DFT results

r2SCAN gives VCuK2S4 [Fddd, orthorhombic] a net moment of 0.00 μB/atom.
Boltzmann equation in PET-MAD, on a structure that the potential relaxed and DFT didn't predicts that InNbRu2 [Fm-3m, cubic] (temperature: 300) has a share of the lattice thermal conductivity that is tunnelling between modes at 300 K by the Boltzmann equation in a learned potential of 1.00 %, a share of the heat-carrying phonons' scattering that is by four-phonon collisions at 300 K by the Boltzmann equation in a learned potential of 10.7 %, a free path beyond which half of the heat is carried at 300 K by the Boltzmann equation in a learned potential of 28.8 nm, a lattice thermal conductivity along a at 300 K by the Boltzmann equation in a learned potential of 18.75 W/(m K), a lattice thermal conductivity along b at 300 K by the Boltzmann equation in a learned potential of 18.75 W/(m K) and a lattice thermal conductivity along c at 300 K by the Boltzmann equation in a learned potential of 18.75 W/(m K).
r2SCAN predicts that NiHfSi [F-43m, cubic] (temperature: 300) has a lattice thermal conductivity in its best direction at 300 K by the Boltzmann equation in r2SCAN of 29.94 W/(m K), a mean lattice thermal conductivity with one isotope of each element at 300 K by the Boltzmann equation in r2SCAN of 30.40 W/(m K), a share of the heat-carrying phonons' scattering that is by four-phonon collisions at 300 K by the Boltzmann equation in r2SCAN of 3.6 %, a free path beyond which half of the heat is carried at 300 K by the Boltzmann equation in r2SCAN of 462.3 nm, a lattice thermal conductivity along a at 300 K by the Boltzmann equation in r2SCAN of 29.94 W/(m K) and a lattice thermal conductivity along b at 300 K by the Boltzmann equation in r2SCAN of 29.94 W/(m K).
PBEsol gives Al15HoCa4 [R-3m, rhombohedral] a volume of 19.1 Å³/atom.
r2SCAN gives Hg2CaSb2 [I41/amd, tetragonal] a density of 6.99 g/cm³, an energy above competing phases of 57 meV/atom and a cohesive energy of 2.01 eV/atom.
HSE06 predicts that MoGaGe2 [P42/mnm] has a calculated band gap of 0.00 eV.
DD-r2SCANH predicts that LiCaPO4 [P31c] has an excess of the least direct gap over the band gap by DD-r2SCANH of 0.00 eV.
r2SCAN predicts that Co2MnNb [Fm-3m, cubic] has a resistivity times mean free path of 13.8 10⁻¹⁶ Ω m², a resistivity times mean free path, along the best axis of 13.8 10⁻¹⁶ Ω m², a resistivity times mean free path, along the worst axis of 13.8 10⁻¹⁶ Ω m² and a spin polarisation of the current, negative for the minority spin of 81 %.